Relaxed structures from a DFT study of these cases:
- rutile TiO2 with 1 Ga for Ti and 1 Cl for O in 16 formula units; lowest arrangement found, stress-free
- anatase TiO2 with 1 Ga for Ti and 1 Cl for O in 16 formula units; lowest arrangement found, stress-free
- α-PbO2-type TiO2 with 1 Ga for Ti and 1 Cl for O in 16 formula units; lowest arrangement found, stress-free

They can include metastable forms, forms that only their symmetry keeps from distorting, and reference structures, such as a clean host or a free molecule. Many lattices were held, and may come from another functional. Learned potentials proposed many of the starting structures, and made any amorphous part.

A crystal, started in the rutile structure (GaTi15O31Cl), loosely relaxed in PBEsol with the lattice free:
{"group": "Cm", "cell": {"a": 11.812, "b": 12.916, "c": 8.902, "beta": 131.5}, "sites": [["Cl", "2a", 0.1046, 0.5, 0.71], ["Ga", "2a", 0.1127, 0.5, 0.4633], ["O", "2a", 0.1003, 0, 0.7069], ["O", "2a", 0.1403, 0, 0.307], ["O", "2a", 0.159, 0.5, 0.2991], ["O", "2a", 0.35, 0.5, 0.7003], ["O", "2a", 0.35, 0, 0.6936], ["O", "2a", 0.3946, 0, 0.2958], ["O", "2a", 0.4149, 0.5, 0.3315], ["O", "4b", 0.0973, 0.2504, 0.1959], ["O", "4b", 0.1208, 0.3471, 0.4903], ["O", "4b", 0.1254, 0.0975, 0.0049], ["O", "4b", 0.127, 0.1528, 0.5078], ["O", "4b", 0.1337, 0.4026, 0.0137], ["O", "4b", 0.1552, 0.2521, 0.8109], ["O", "4b", 0.348, 0.2498, 0.1968], ["O", "4b", 0.3679, 0.1516, 0.4893], ["O", "4b", 0.3769, 0.0971, 0.0025], ["O", "4b", 0.3772, 0.3472, 0.5059], ["O", "4b", 0.3823, 0.4026, 0.0151], ["O", "4b", 0.4052, 0.2497, 0.8106], ["Ti", "2a", 0.0099, 0.5, 0.008], ["Ti", "2a", 0.1437, 0, 0.537], ["Ti", "2a", 0.2568, 0, 0.0092], ["Ti", "2a", 0.2859, 0.5, 0.0634], ["Ti", "2a", 0.3387, 0, 0.4547], ["Ti", "2a", 0.3809, 0.5, 0.5185], ["Ti", "2a", 0.4899, 0.5, 0.9807], ["Ti", "4b", 0.1202, 0.2499, 0.9896], ["Ti", "4b", 0.2384, 0.2512, 0.4783], ["Ti", "4b", 0.3699, 0.2498, 0.9886], ["Ti", "4b", 0.4898, 0.2476, 0.4785]]}

A crystal, started in the rutile structure (GaTi15O31Cl), loosely relaxed in PBEsol with the lattice free:
{"group": "Cm", "cell": {"a": 11.81, "b": 12.908, "c": 8.91, "beta": 131.45}, "sites": [["Cl", "2a", 0.35, 0, 0.2065], ["Ga", "2a", 0.1286, 0.5, 0.0125], ["O", "2a", 0.0868, 0.5, 0.1892], ["O", "2a", 0.0962, 0, 0.1917], ["O", "2a", 0.1444, 0, 0.7941], ["O", "2a", 0.1612, 0.5, 0.8271], ["O", "2a", 0.3509, 0.5, 0.2047], ["O", "2a", 0.3879, 0.5, 0.8052], ["O", "2a", 0.4018, 0, 0.7936], ["O", "4b", 0.0924, 0.249, 0.689], ["O", "4b", 0.1133, 0.1516, 0.9867], ["O", "4b", 0.1236, 0.0973, 0.4992], ["O", "4b", 0.1251, 0.3459, 0.0042], ["O", "4b", 0.128, 0.403, 0.5112], ["O", "4b", 0.1475, 0.2501, 0.3025], ["O", "4b", 0.3424, 0.2501, 0.6887], ["O", "4b", 0.3671, 0.1519, 0.9859], ["O", "4b", 0.3696, 0.4033, 0.4979], ["O", "4b", 0.3731, 0.3472, 0.0056], ["O", "4b", 0.379, 0.0972, 0.511], ["O", "4b", 0.3974, 0.2469, 0.3021], ["Ti", "2a", 0.0316, 0.5, 0.5619], ["Ti", "2a", 0.0868, 0, 0.9479], ["Ti", "2a", 0.227, 0.5, 0.4638], ["Ti", "2a", 0.246, 0, 0.486], ["Ti", "2a", 0.3554, 0, 0.9466], ["Ti", "2a", 0.3868, 0.5, 0.0222], ["Ti", "2a", 0.4898, 0.5, 0.4839], ["Ti", "4b", 0.0075, 0.2519, 0.019], ["Ti", "4b", 0.1324, 0.2493, 0.5111], ["Ti", "4b", 0.2566, 0.2503, 0.0195], ["Ti", "4b", 0.3826, 0.2504, 0.5121]]}

A crystal, started in the rutile structure (GaTi15O31Cl), loosely relaxed in PBEsol with the lattice free:
{"group": "Fmm2", "cell": {"a": 11.837, "b": 12.89, "c": 13.354}, "sites": [["Cl", "4a", 0, 0, 0.02], ["Ga", "4a", 0, 0, 0.3738], ["O", "4a", 0, 0, 0.2252], ["O", "4a", 0, 0, 0.5216], ["O", "4a", 0, 0, 0.7081], ["O", "8b", 0.25, 0.25, 0.2761], ["O", "8b", 0.25, 0.25, 0.4699], ["O", "8c", 0, 0.249, 0.9692], ["O", "8c", 0, 0.2492, 0.2759], ["O", "8d", 0.2383, 0, 0.7215], ["O", "8d", 0.2461, 0, 0.0282], ["O", "16e", 0.1241, 0.0972, 0.8669], ["O", "16e", 0.1243, 0.1529, 0.6216], ["O", "16e", 0.1261, 0.1514, 0.1303], ["O", "16e", 0.129, 0.0977, 0.3723], ["Ti", "4a", 0, 0, 0.8425], ["Ti", "8b", 0.25, 0.25, 0.1377], ["Ti", "8c", 0, 0.2491, 0.1375], ["Ti", "8d", 0.1254, 0, 0.6098], ["Ti", "8d", 0.1349, 0, 0.1495], ["Ti", "8d", 0.242, 0, 0.883], ["Ti", "16e", 0.1252, 0.2436, 0.3817]]}

A crystal, started in the rutile structure (GaTi15O31Cl), loosely relaxed in PBEsol with the lattice free:
{"group": "Fmm2", "cell": {"a": 11.836, "b": 12.899, "c": 13.331}, "sites": [["Cl", "4a", 0, 0, 0.2661], ["Ga", "4a", 0, 0, 0.0948], ["O", "4a", 0, 0, 0.4724], ["O", "4a", 0, 0, 0.7705], ["O", "4a", 0, 0, 0.9571], ["O", "8b", 0.25, 0.25, 0.0243], ["O", "8b", 0.25, 0.25, 0.2185], ["O", "8c", 0, 0.2468, 0.2184], ["O", "8c", 0, 0.2493, 0.0247], ["O", "8d", 0.2392, 0, 0.9709], ["O", "8d", 0.2476, 0, 0.2777], ["O", "16e", 0.1244, 0.1533, 0.87], ["O", "16e", 0.1259, 0.1511, 0.3788], ["O", "16e", 0.1259, 0.0969, 0.6214], ["O", "16e", 0.128, 0.0985, 0.1163], ["Ti", "4a", 0, 0, 0.6231], ["Ti", "8b", 0.25, 0.25, 0.3859], ["Ti", "8c", 0, 0.2492, 0.3855], ["Ti", "8d", 0.1233, 0, 0.865], ["Ti", "8d", 0.1362, 0, 0.3953], ["Ti", "8d", 0.2495, 0, 0.6341], ["Ti", "16e", 0.1252, 0.2444, 0.13]]}

A crystal, started in the rutile structure (GaTi15O31Cl), relaxed in PBEsol with the lattice free:
{"group": "Cm", "cell": {"a": 11.81, "b": 12.902, "c": 8.911, "beta": 131.39}, "sites": [["Cl", "2a", 0.1431, 0.5, 0.7878], ["Ga", "2a", 0.1153, 0, 0.9812], ["O", "2a", 0.0822, 0.5, 0.189], ["O", "2a", 0.1073, 0, 0.2008], ["O", "2a", 0.1461, 0, 0.7899], ["O", "2a", 0.3337, 0, 0.1675], ["O", "2a", 0.3502, 0.5, 0.2007], ["O", "2a", 0.3973, 0.5, 0.8049], ["O", "2a", 0.4042, 0, 0.8023], ["O", "4b", 0.0935, 0.2526, 0.6875], ["O", "4b", 0.1168, 0.4028, 0.484], ["O", "4b", 0.1216, 0.1542, 0.9934], ["O", "4b", 0.1239, 0.0974, 0.4955], ["O", "4b", 0.1286, 0.3488, 0.0102], ["O", "4b", 0.1509, 0.2501, 0.3028], ["O", "4b", 0.3437, 0.2498, 0.6877], ["O", "4b", 0.3677, 0.0973, 0.4837], ["O", "4b", 0.3692, 0.153, 0.9912], ["O", "4b", 0.3715, 0.4031, 0.4966], ["O", "4b", 0.3806, 0.3485, 0.0099], ["O", "4b", 0.4006, 0.2502, 0.302], ["Ti", "2a", 0.0056, 0, 0.5103], ["Ti", "2a", 0.1389, 0.5, 0.0465], ["Ti", "2a", 0.26, 0, 0.5083], ["Ti", "2a", 0.2625, 0.5, 0.5306], ["Ti", "2a", 0.364, 0, 0.9713], ["Ti", "2a", 0.4079, 0.5, 0.0469], ["Ti", "2a", 0.4695, 0, 0.4326], ["Ti", "4b", 0.0116, 0.2482, 0.0224], ["Ti", "4b", 0.1312, 0.2493, 0.5094], ["Ti", "4b", 0.26, 0.249, 0.0214], ["Ti", "4b", 0.3817, 0.2505, 0.5109]]}

A crystal, started in the rutile structure (GaTi15O31Cl), relaxed in r2SCAN+rVV10 with the lattice free:
{"group": "Cm", "cell": {"a": 11.852, "b": 12.887, "c": 8.909, "beta": 131.63}, "sites": [["Cl", "2a", 0.1433, 0.5, 0.7883], ["Ga", "2a", 0.1153, 0, 0.9814], ["O", "2a", 0.084, 0.5, 0.1912], ["O", "2a", 0.1076, 0, 0.2007], ["O", "2a", 0.1461, 0, 0.7904], ["O", "2a", 0.3334, 0, 0.1674], ["O", "2a", 0.351, 0.5, 0.2016], ["O", "2a", 0.3979, 0.5, 0.8049], ["O", "2a", 0.4046, 0, 0.8032], ["O", "4b", 0.0944, 0.2524, 0.6892], ["O", "4b", 0.1167, 0.4027, 0.4839], ["O", "4b", 0.1219, 0.1538, 0.9937], ["O", "4b", 0.1244, 0.0974, 0.4961], ["O", "4b", 0.1288, 0.3487, 0.0107], ["O", "4b", 0.1512, 0.25, 0.303], ["O", "4b", 0.3446, 0.25, 0.6893], ["O", "4b", 0.3675, 0.0974, 0.4835], ["O", "4b", 0.3696, 0.1528, 0.9917], ["O", "4b", 0.3716, 0.403, 0.4964], ["O", "4b", 0.3811, 0.3485, 0.0101], ["O", "4b", 0.401, 0.2501, 0.3022], ["Ti", "2a", 0.0048, 0, 0.5091], ["Ti", "2a", 0.1392, 0.5, 0.0479], ["Ti", "2a", 0.2598, 0, 0.5085], ["Ti", "2a", 0.2615, 0.5, 0.5289], ["Ti", "2a", 0.3631, 0, 0.9711], ["Ti", "2a", 0.4083, 0.5, 0.0465], ["Ti", "2a", 0.4691, 0, 0.4328], ["Ti", "4b", 0.0104, 0.2481, 0.0198], ["Ti", "4b", 0.1301, 0.2494, 0.5084], ["Ti", "4b", 0.2584, 0.2488, 0.0186], ["Ti", "4b", 0.3807, 0.2504, 0.5102]]}

A crystal, started in the rutile structure (GaTi15O31Cl), relaxed in LDA with the lattice free:
{"group": "Cm", "cell": {"a": 11.73, "b": 12.802, "c": 8.812, "beta": 131.64}, "sites": [["Cl", "2a", 0.1437, 0.5, 0.7892], ["Ga", "2a", 0.1149, 0, 0.9808], ["O", "2a", 0.0833, 0.5, 0.1932], ["O", "2a", 0.1096, 0, 0.2023], ["O", "2a", 0.1458, 0, 0.79], ["O", "2a", 0.3334, 0, 0.1672], ["O", "2a", 0.3509, 0.5, 0.2013], ["O", "2a", 0.3968, 0.5, 0.805], ["O", "2a", 0.4066, 0, 0.8044], ["O", "4b", 0.0958, 0.2528, 0.6921], ["O", "4b", 0.1169, 0.4025, 0.485], ["O", "4b", 0.1217, 0.1537, 0.9934], ["O", "4b", 0.1246, 0.0975, 0.4963], ["O", "4b", 0.1292, 0.3489, 0.0115], ["O", "4b", 0.1516, 0.2501, 0.3039], ["O", "4b", 0.3461, 0.2499, 0.6923], ["O", "4b", 0.3686, 0.0976, 0.4849], ["O", "4b", 0.3694, 0.1526, 0.9913], ["O", "4b", 0.3713, 0.4029, 0.4961], ["O", "4b", 0.3812, 0.3487, 0.0108], ["O", "4b", 0.4014, 0.2504, 0.3032], ["Ti", "2a", 0.0041, 0, 0.5082], ["Ti", "2a", 0.139, 0.5, 0.0481], ["Ti", "2a", 0.2589, 0, 0.5085], ["Ti", "2a", 0.2605, 0.5, 0.5266], ["Ti", "2a", 0.3637, 0, 0.972], ["Ti", "2a", 0.4087, 0.5, 0.0466], ["Ti", "2a", 0.4695, 0, 0.4345], ["Ti", "4b", 0.008, 0.2482, 0.0149], ["Ti", "4b", 0.1297, 0.2498, 0.5066], ["Ti", "4b", 0.2566, 0.249, 0.0145], ["Ti", "4b", 0.3803, 0.25, 0.5083]]}

A crystal, started in the columbite structure (1 Cl, 1 Ga, 31 O and 15 Ti atoms), loosely relaxed in PBEsol with the lattice free:
48
Lattice="4.6375 5.602 0.0441 4.4991 -5.4872 0.0018 -0.0493 -0.0377 -9.8224" pbc="T T T"
O 7.971 -0.642 -9.555
O 3.169 -3.454 -9.44
O 3.444 -0.668 -9.406
O 3.279 2.08 -9.411
Ti 4.2 -4.888 -8.79
Ti 2.219 -1.821 -8.596
Ga 6.834 -1.777 -8.626
Ti 4.582 1.001 -8.57
O 0.913 -0.717 -7.819
Cl 5.498 -3.327 -7.664
O 5.555 -0.555 -7.745
O 5.785 2.169 -7.734
O 3.204 -2.034 -6.967
O 8.001 0.688 -6.962
O 3.523 0.689 -6.922
O 3.35 3.425 -6.905
Ti 4.567 -0.943 -6.184
Ti 6.795 1.875 -6.103
Ti 4.523 4.58 -6.129
Ti 2.447 1.754 -5.868
O 1.068 0.661 -5.281
O 5.604 0.724 -5.267
O 5.824 3.494 -5.277
O 5.802 -2.032 -5.235
O 3.269 -3.387 -4.553
O 3.505 -0.6 -4.522
O 8.057 -0.546 -4.478
O 3.407 2.18 -4.383
Ti 2.328 -1.781 -3.766
Ti 4.54 -4.485 -3.684
Ti 6.848 -1.676 -3.652
Ti 4.667 0.969 -3.567
O 1.04 -0.651 -2.922
O 5.748 -3.368 -2.838
O 5.588 -0.584 -2.811
O 5.829 2.181 -2.822
O 3.291 -2.079 -2.087
O 8.097 0.753 -2.055
O 3.367 3.439 -2.051
O 3.52 0.7 -2.028
Ti 4.653 4.558 -1.353
Ti 4.493 -0.962 -1.181
Ti 2.257 1.81 -1.189
Ti 6.842 1.875 -1.203
O 5.762 -2.048 -0.436
O 1.006 0.638 -0.426
O 5.609 0.729 -0.378
O 5.842 3.502 -0.401

A crystal, started in the columbite structure (1 Cl, 1 Ga, 31 O and 15 Ti atoms), relaxed in PBEsol with the lattice free:
48
Lattice="4.6422 5.6002 0.0228 4.4975 -5.4803 0.0148 -0.0407 -0.0071 -9.8179" pbc="T T T"
O 3.491 -0.631 -9.462
O 3.287 2.119 -9.487
O 3.271 -3.415 -9.438
O 8.023 -0.562 -9.442
Ti 6.659 -1.66 -8.851
Ti 4.552 -4.49 -8.575
Ti 2.277 -1.758 -8.596
Ti 4.561 1.032 -8.594
O 5.766 -3.344 -7.761
O 1.103 -0.591 -7.794
O 5.562 -0.606 -7.806
O 5.878 2.119 -7.777
Cl 3.597 3.403 -7.062
O 3.308 -2.08 -6.989
O 3.514 0.652 -6.973
O 8.163 0.811 -6.923
Ti 4.533 -0.952 -6.144
Ti 2.245 1.733 -6.077
Ti 6.86 1.902 -6.13
Ga 4.817 4.907 -5.999
O 5.821 -2.057 -5.341
O 5.629 0.71 -5.332
O 5.924 3.488 -5.278
O 1.098 0.687 -5.161
O 3.282 -3.413 -4.496
O 3.53 -0.643 -4.541
O 3.351 2.122 -4.521
O 8.096 -0.541 -4.428
Ti 2.255 -1.782 -3.741
Ti 6.914 -1.71 -3.717
Ti 4.675 1.018 -3.709
Ti 4.461 -4.478 -3.536
O 5.601 -0.603 -2.887
O 5.758 -3.367 -2.84
O 1.03 -0.67 -2.84
O 5.837 2.156 -2.829
O 3.296 -2.106 -2.072
O 3.542 0.669 -2.104
O 3.386 3.444 -2.075
O 8.089 0.738 -1.979
Ti 4.443 -0.899 -1.342
Ti 2.273 1.762 -1.264
Ti 4.601 4.572 -1.236
Ti 6.831 1.893 -1.146
O 5.729 -2.084 -0.513
O 1.069 0.639 -0.42
O 5.63 0.705 -0.383
O 5.864 3.481 -0.368

A crystal, started in the columbite structure (1 Cl, 1 Ga, 31 O and 15 Ti atoms), loosely relaxed in r2SCAN+rVV10 with the lattice free:
48
Lattice="4.6363 5.5982 0.0233 4.4981 -5.4835 0.0138 -0.0401 -0.0084 -9.8289" pbc="T T T"
O 3.276 -3.413 -9.451
O 3.487 -0.631 -9.473
O 8.018 -0.565 -9.455
O 3.289 2.119 -9.5
Ti 6.655 -1.666 -8.858
Ti 4.547 -4.5 -8.587
Ti 2.274 -1.758 -8.605
Ti 4.557 1.027 -8.607
O 5.758 -3.349 -7.771
O 1.107 -0.59 -7.794
O 5.564 -0.607 -7.813
O 5.876 2.116 -7.787
Cl 3.594 3.404 -7.063
O 3.309 -2.086 -6.998
O 3.509 0.646 -6.982
O 8.158 0.799 -6.928
Ti 4.53 -0.955 -6.149
Ti 2.24 1.729 -6.086
Ti 6.858 1.894 -6.14
Ga 4.814 4.902 -6.005
O 5.812 -2.067 -5.343
O 5.629 0.705 -5.336
O 5.913 3.486 -5.281
O 1.099 0.679 -5.172
O 3.288 -3.409 -4.505
O 3.526 -0.64 -4.547
O 3.349 2.122 -4.525
O 8.092 -0.543 -4.44
Ti 2.252 -1.785 -3.748
Ti 6.912 -1.711 -3.722
Ti 4.669 1.018 -3.713
Ti 4.461 -4.481 -3.547
O 5.603 -0.602 -2.888
O 5.753 -3.368 -2.843
O 1.034 -0.665 -2.841
O 5.83 2.159 -2.831
O 3.298 -2.111 -2.077
O 3.537 0.661 -2.107
O 3.384 3.44 -2.078
O 8.081 0.731 -1.989
Ti 4.445 -0.906 -1.343
Ti 2.273 1.76 -1.268
Ti 4.6 4.57 -1.237
Ti 6.831 1.887 -1.149
O 5.725 -2.089 -0.507
O 1.071 0.635 -0.42
O 5.63 0.697 -0.384
O 5.855 3.473 -0.365

A crystal, started in the columbite structure (1 Cl, 1 Ga, 31 O and 15 Ti atoms), loosely relaxed in LDA with the lattice free:
48
Lattice="4.5932 5.5295 0.0219 4.473 -5.4302 0.0149 -0.0398 -0.0062 -9.7462" pbc="T T T"
O 3.253 -3.382 -9.37
O 3.469 -0.626 -9.387
O 7.967 -0.563 -9.359
O 3.256 2.093 -9.422
Ti 6.604 -1.665 -8.779
Ti 4.513 -4.463 -8.521
Ti 2.258 -1.753 -8.525
Ti 4.514 1.004 -8.539
O 5.733 -3.31 -7.712
O 1.1 -0.583 -7.728
O 5.521 -0.608 -7.746
O 5.834 2.088 -7.727
Cl 3.572 3.354 -7.017
O 3.286 -2.068 -6.933
O 3.484 0.633 -6.926
O 8.101 0.783 -6.87
Ti 4.507 -0.941 -6.093
Ti 2.217 1.71 -6.05
Ti 6.808 1.876 -6.088
Ga 4.768 4.844 -5.95
O 5.782 -2.049 -5.305
O 5.58 0.685 -5.301
O 5.867 3.438 -5.241
O 1.091 0.679 -5.114
O 3.262 -3.379 -4.463
O 3.507 -0.635 -4.499
O 3.321 2.096 -4.496
O 8.038 -0.547 -4.394
Ti 2.236 -1.773 -3.704
Ti 6.854 -1.714 -3.686
Ti 4.62 0.994 -3.694
Ti 4.428 -4.446 -3.513
O 5.56 -0.607 -2.866
O 5.723 -3.334 -2.829
O 1.022 -0.661 -2.814
O 5.787 2.127 -2.812
O 3.272 -2.095 -2.052
O 3.512 0.655 -2.094
O 3.348 3.394 -2.055
O 8.019 0.706 -1.961
Ti 4.423 -0.888 -1.325
Ti 2.255 1.746 -1.264
Ti 4.559 4.519 -1.217
Ti 6.776 1.868 -1.149
O 5.684 -2.08 -0.511
O 1.056 0.622 -0.42
O 5.58 0.675 -0.388
O 5.808 3.428 -0.36
